First-principles data

r2SCAN run on PtMgCa2Ba (space group #123) finished: total DOS at the Fermi energy calculated with SOC = 0.49 per eV per atom
r2SCAN run on PbZn5Ce2 (space group #63) finished: total DOS at the Fermi energy calculated with SOC = 0.58 per eV per atom
r2SCAN run on HgRaF5 (space group #71) finished: total DOS at the Fermi energy calculated with SOC = 0.25 per eV per atom
r2SCAN run on SnZr6Mg (space group #187) finished: total DOS at the Fermi energy calculated with SOC = 0.44 per eV per atom